First-principles data

- reaction Ru(CH2CHCH2)2(cod)* → Ru(CH2CHCH2)(CH2CHCH)(cod)* + H* on Ru(0001) precovered with 10.1 H per nm², 1.59 nm² cell, cod: 1,5-cyclooctadiene: optB88-vdW//rev-vdW-DF2 (remark: the same calculation in rev-vdW-DF2 missed its lab check on clean surfaces' barriers; the search may have missed a lower arrangement of the layer; the barrier may be too low, as DFT didn't follow the whole path; any barrier to entering the layer is left out) saddle-point energy with respect to the gaseous reactant -0.84 eV